## wurtzite CdO (space group P63mc)
HSE06, harmonic results
HSE06 zero-point energy: 47.7 meV per atom
lowest phonon frequency at cell-doubling wavevectors (HSE06, negative if imaginary): 47 cm⁻¹
highest HSE06 phonon frequency: 484 cm⁻¹
rms vibrational amplitude of oxygen along a single axis at 0 K with the HSE06 hybrid functional: 0.0583 angstrom
O mean force constant ⟨F⟩ from HSE06: 151 N/m
rms vibrational amplitude of oxygen along a single axis at 298 K with the HSE06 hybrid functional: 0.106 angstrom